Computed values

[HSE06 on r2SCAN geometries] amorphous InGaZnO4 (cooled at 270 K/ps), Zn atom (bonded to 4 O at 1.93 to 2.04 Å), defect-free, quenched sample 5 (remark: such values missed their lab check; a learned potential made the glass): quadrupole coupling C_Q of ⁶⁷Zn = 16.3 MHz